DFT results

When InSb:Bi (F-43m, N_Bi = 9.0×10²⁰ cm⁻³, 6.25% of Sb sites) (periodically repeated neutral dopants, r2SCAN+rVV10 lattice constants of the pristine host, site symmetry -43m) is calculated with r²SCAN (remark: not checked against measurements), the mean radius R_1 of the first coordination shell of Bi is 2.878 Å, the shift of Bi away from its nominal lattice site is 0.00 Å and the average nearest-neighbor distance of the replaced atom in the undoped crystal is 2.824 Å.